Computed values

| Formula | Symmetry | Case | Functional | Remark | Result |
|---|---|---|---|---|---|
| AlN(0001), with NH2 on three in four of the top Al atoms and NH3 on the rest | - | reaction NH2* + EtOH → OEt* + NH3 (EtOH = ethanol), 1.00 nm² cell, gas at 10 Pa | transition-state theory on rev-vdW-DF2//r2SCAN+rVV10 | this method missed its lab check on sticking probabilities; an unconfirmed saddle; the polar slab has an unscreened field; with estimated vibrations | lg(r_net / s⁻¹) per site, competing pathways excluded, T = 150 °C -32.2; lg(r_net / s⁻¹) per site, competing pathways excluded, T = 250 °C -26.2; lg(r_net / s⁻¹) per site, competing pathways excluded, T = 350 °C -22.2; lg(r_net / s⁻¹) per site, competing pathways excluded, T = 450 °C -19.2 |
| wurtzite GaN | - | Al_Ga-V_Ga complex, charge -2, spin 1/2, about C1 symmetry, nucleus: Al with 4 N at 1.80 to 1.92 Å, part of the defect, 3.88 Å from the atom with the most spin | r2SCAN on HSE06 geometries | - | ²⁷Al quadrupolar coupling constant -8.89 MHz; Voronoi spin population of the atom -0.001 electrons |
| SiI2CH2CHCH2(ads) → CH2CHCH2(ads) + SiI2(ads) on mixed-terminated (Ni/Si) NiSi(111) | - | - | r2SCAN+rVV10//rev-vdW-DF2 | the same calculation in rev-vdW-DF2 missed its lab check; no saddle was found on the path | energy barrier of the proposed pathway from the adsorbed reactant 1.40 eV |
| amorphous In-Zn oxide (In:Zn = 2:1) | - | O atom (neighbours Zn at 1.97 Å (which has 4 O), In at 2.20 Å (5 O), In at 2.27 Å (7 O), In at 2.37 Å (6 O); 2.76 Å from the defect) at an O vacancy (charge +2; the missing O was bonded to 3 In; nearest metals In at 2.1 Å, In at 2.6 Å, In at 3.4 Å, In at 3.5 Å and In at 3.5 Å) | LAK on r2SCAN geometries | such values missed their lab check; a learned potential made the glass | C_Q (e²qQ/h) of ¹⁷O -2.78 MHz; electric field gradient asymmetry parameter 0.24 |
| Ru5Si3 | No. 55 | r2SCAN-relaxed structure, c < a < b | r2SCAN + SOC | - | (ρ₀λ)_a, constant mean free path 24.6 ×10⁻¹⁶ Ω m²; ρ₀λ product along b (constant mean free path approximation) 26.8 ×10⁻¹⁶ Ω m²; product of bulk resistivity and electron mean free path for current along c, with constant mean free path 10.0 ×10⁻¹⁶ Ω m²; ρλ product (constant mean free path, from the direction-averaged conductivity) 16.9 ×10⁻¹⁶ Ω m² |
| clean α-Al2O3(0001) surface | - | C atom (bonded to 3 H and Al, and to Al of the surface; one of 2 alike) of intact adsorbed AlMe2Cl, surface coverage 0.73 nm⁻² | HSE06 ΔSCF on r2SCAN+rVV10 geometries | not checked against measurements | C 1s binding energy shift relative to C bonded to 3 H and Al in gas-phase AlMe2Cl -0.41 eV |
| H-covered Si(001)-2×1, strained by +3.0% in its plane | - | reaction SiCl2(g) + H* → SiHCl2* (insertion in a surface bond) at a surface Si atom, 2.51 nm² cell | r2SCAN+rVV10 | - | R(Si-Si) in the transition-state geometry, new bond 2.34 angstrom; TS distance between the Si and H atoms that become bonded 1.64 angstrom; TS bond length of the Si–H bond that is cleaved 1.93 angstrom; lower limit of the transition-state imaginary frequency 436 1/cm |
| cyclo[C(C(C)(CH))CCC(CH3)(O)CHCH]* + O* → cyclo[C(C(C)2)CCC(CH3)(O)CHCH]* + OH* on Ru(10-11) | - | - | rev-vdW-DF2 | not checked against measurements | ΔE_rxn (species adsorbed separately) 0.80 eV |